Calculated properties

Within LDA, monoclinic Ga3PAsSb (No. 8) (remark: doubtful: it includes the strain energy of another functional's geometry) is found to have a formation enthalpy of -0.25 eV atom⁻¹. Within GGA-PBE, rhombohedral PtAgCu2 (No. 160) (remark: doubtful: it includes the strain energy of another functional's geometry) is found to have a formation enthalpy of 0.02 eV atom⁻¹. cubic Cu4SnN4 (No. 215) was studied in PET-MAD-S 1.6 (machine-learned potential), where its formation enthalpy equals 0.70 eV atom⁻¹. Within r2SCAN+rVV10, hexagonal PbZnTe2 (No. 186) is found to have a formation enthalpy of -0.41 eV atom⁻¹. Within LDA, Pb2TaSnO6 (P4/mmm) (remark: doubtful: it includes the strain energy of another functional's geometry) is found to have a formation enthalpy of -2.03 eV atom⁻¹. Within LAK, trigonal Hf2ZrC3 (No. 164) (remark: doubtful: it includes the strain energy of another functional's geometry) is found to have a formation enthalpy of -1.04 eV atom⁻¹. orthorhombic InAlAsSb (No. 25) was studied in PBE+D3, where its formation enthalpy equals -0.23 eV atom⁻¹. tetragonal tungsten disilicide (No. 139) was studied in WC, where its formation enthalpy equals -0.41 eV atom⁻¹. Measurements on it find a formation enthalpy of -22 kcal/mol (C11 tetragonal). Within GGA-PBEsol, cubic K3CrF6 (No. 225) is found to have a formation enthalpy of -2.79 eV atom⁻¹. In experiments on K3CrF6 (phase not stated), the formation enthalpy is -2977 kJ/mol. Within GGA-PBEsol, hexagonal CoNiSSe (No. 187) (remark: doubtful: it includes the strain energy of another functional's geometry) is found to have a formation enthalpy of -0.27 eV atom⁻¹. Within SCAN, trigonal Co2Ni2SiGe (No. 156) (remark: doubtful: it includes the strain energy of another functional's geometry) is found to have a formation enthalpy of -0.28 eV atom⁻¹. Within SevenNet-0 (machine-learned potential), TiCoCu2Al8 (P422) is found to have a formation enthalpy of -0.27 eV atom⁻¹. Within MACE-MPA-0+D3(BJ) (machine-learned potential), rhombohedral GdGaAl2O6 (No. 146) is found to have a formation enthalpy of -2.98 eV atom⁻¹. ZrFe6Si6 (P6/mmm) was studied in GGA-PBE (remark: not the ground state), where its formation enthalpy equals -0.49 eV atom⁻¹. orthorhombic NbZr3C2Ge2 (No. 35) was studied in SevenNet-0 (machine-learned potential), where its formation enthalpy equals -0.18 eV atom⁻¹. orthorhombic GeSi5 (No. 44) was studied in MACE-MPA-0 (machine-learned potential), where its formation enthalpy equals 0.01 eV atom⁻¹. trigonal CdHgSe2 (No. 156) was studied in GGA-PBEsol, where its formation enthalpy equals -0.37 eV atom⁻¹. trigonal In2Al5BN8 (No. 156) was studied in MACE-MPA-0 (machine-learned potential), where its formation enthalpy equals -0.83 eV atom⁻¹. Within PET-OMat-S (machine-learned potential), hexagonal Co3Ru (No. 187) is found to have a formation enthalpy of 0.11 eV atom⁻¹. trigonal MgZn2O3 (No. 156) (P3m1 configuration, 17% heteroatomic pairs) was studied in GGA-PBE, where its formation enthalpy equals -1.82 eV atom⁻¹. Within GGA-PBEsol, cubic Ba2BiTaSe6 (No. 225) is found to have a formation enthalpy of -0.99 eV atom⁻¹. orthorhombic MnFe2B2O6 (No. 58) was studied in PBE+U, where its formation enthalpy equals -2.24 eV atom⁻¹. rhombohedral nickel selenide was studied in LDA (remark: doubtful: it includes the strain energy of another functional's geometry), where its formation enthalpy equals -0.33 eV atom⁻¹. As measured, NiSe (phase not stated) has a formation enthalpy of -14.7 kcal/mol (precipitated). orthorhombic InAlAsP (No. 25) was studied in GGA-PBE (remark: doubtful: it includes the strain energy of another functional's geometry), where its formation enthalpy equals -0.38 eV atom⁻¹.